DFT results

compound	symmetry	system	theory	largest moment of an atom by r2SCAN+U+V [μB]
NaTiCl3	Fddd, No. 70	element: Ti	r2SCAN+U+V (U and V by linear response)	1.62
Rb5Fe2O3Br5	R-3m, No. 166	element: Fe	r2SCAN+U+V (U and V by linear response)	3.60
Fe2VF6	P4_2/mnm, No. 136	element: V	r2SCAN+U+V (U and V by linear response)	3.48
Fe2OsAs6	Pnnm, No. 58	element: Fe	r2SCAN+U+V (U and V by linear response)	0.00